Formula	Space group	Theory	Remark	Top optical phonon [cm⁻¹]
RbNaZnS2	C2/c	DFT (PBEsol)	without LO-TO splitting	326
PbSn₄S₅	I4	DFT (PBEsol)	without LO-TO splitting	205
PtCu₂Al₂	P3m1	DFT (PBEsol)	without LO-TO splitting	364
CuGeSiP₃	Cm	PET-OMAD-S (machine-learned potential)	without LO-TO splitting	488
LaRhGa	P4/nmm	DFT (PBEsol)	without LO-TO splitting	226
MoGeSi	P4/nmm	PET-OMat-S (machine-learned potential)	without LO-TO splitting	457
Pt₅Ni₄	I4/mmm	MEAM (force field)	without LO-TO splitting	218
Mn₂SSe₂	R3̄m	r2SCAN+rVV10	without LO-TO splitting	264